Simulation summary

Within r2SCAN meta-GGA, Pb3O2(OH)2·H2O (space group #137) is found to have an energy of the lowest opposite-spin conduction state above the conduction band minimum of 0.00 eV, an interband spacing to the next-higher band at the electron band edge of 0.00 eV, a minimum splitting between the top two valence bands near the VBM of 0.00 eV, a hole effective mass in the lightest direction of 3.73 m_e, a depth of the highest opposite-spin valence state below the valence band maximum of 0.00 eV and an energy separation between the highest and second-highest valence bands at the VBM k-point of 0.02 eV.

Within r2SCAN meta-GGA, NaPtAsSeS (space group P21) is found to have an energy of the lowest opposite-spin conduction state above the conduction band minimum of 0.00 eV, an interband spacing to the next-higher band at the electron band edge of 1.06 eV, a minimum splitting between the top two valence bands near the VBM of 0.00 eV, a hole effective mass in the lightest direction of 0.73 m_e, a highest hole effective mass in any crystal direction of 5.41 m_e and a depth of the highest opposite-spin valence state below the valence band maximum of 0.00 eV.

Within a calculation of effective masses (r2SCAN on HSE06's structure, without spin-orbit coupling), TiSn2O6 (space group P42/mnm) is found to have an energy of the lowest opposite-spin conduction state above the conduction band minimum of 0.00 eV, an interband spacing to the next-higher band at the electron band edge of 1.05 eV, a minimum splitting between the top two valence bands near the VBM of 0.33 eV, a hole effective mass in the lightest direction of 1.51 m_e, a highest hole effective mass in any crystal direction of 1.95 m_e and a depth of the highest opposite-spin valence state below the valence band maximum of 0.00 eV.

SrCaNd2Ga2O8 (space group #4) was studied in r2SCAN meta-GGA, where its energy of the lowest opposite-spin conduction state above the conduction band minimum equals 0.00 eV, its interband spacing to the next-higher band at the electron band edge equals 0.12 eV, its minimum splitting between the top two valence bands near the VBM equals 0.00 eV, its hole effective mass in the lightest direction equals 1.58 m_e, its highest hole effective mass in any crystal direction equals 21.25 m_e and its depth of the highest opposite-spin valence state below the valence band maximum equals 0.00 eV.

Within a calculation of effective masses (r2SCAN on HSE06's structure, without spin-orbit coupling), Be6Ga8AlSi6B3N24 (space group P1) is found to have an energy of the lowest opposite-spin conduction state above the conduction band minimum of 0.00 eV, an interband spacing to the next-higher band at the electron band edge of 0.69 eV, a minimum splitting between the top two valence bands near the VBM of 0.01 eV, a hole effective mass in the lightest direction of 1.73 m_e, a highest hole effective mass in any crystal direction of 7.09 m_e and a depth of the highest opposite-spin valence state below the valence band maximum of 0.00 eV.

Be2Si3CN4 (space group #36) was studied in a calculation of effective masses (r2SCAN on HSE06's structure, without spin-orbit coupling), where its energy of the lowest opposite-spin conduction state above the conduction band minimum equals 0.00 eV, its interband spacing to the next-higher band at the electron band edge equals 1.41 eV, its minimum splitting between the top two valence bands near the VBM equals 0.59 eV, its hole effective mass in the lightest direction equals 0.30 m_e, its depth of the highest opposite-spin valence state below the valence band maximum equals 0.00 eV and its energy separation between the highest and second-highest valence bands at the VBM k-point equals 0.68 eV.

Si3C2N6 (space group #167) was studied in a calculation of effective masses (r2SCAN on HSE06's structure, without spin-orbit coupling), where its energy of the lowest opposite-spin conduction state above the conduction band minimum equals 0.00 eV, its interband spacing to the next-higher band at the electron band edge equals 0.02 eV, its minimum splitting between the top two valence bands near the VBM equals 1.28 eV, its hole effective mass in the lightest direction equals 0.91 m_e, its highest hole effective mass in any crystal direction equals 2.75 m_e and its depth of the highest opposite-spin valence state below the valence band maximum equals 0.00 eV.

Within r2SCAN meta-GGA, Pb3O2(OH)2 (space group #82) is found to have an energy of the lowest opposite-spin conduction state above the conduction band minimum of 0.00 eV, an interband spacing to the next-higher band at the electron band edge of 0.01 eV, a minimum splitting between the top two valence bands near the VBM of 0.00 eV, a hole effective mass in the lightest direction of 6.26 m_e, a highest hole effective mass in any crystal direction of 6.52 m_e and a depth of the highest opposite-spin valence state below the valence band maximum of 0.00 eV.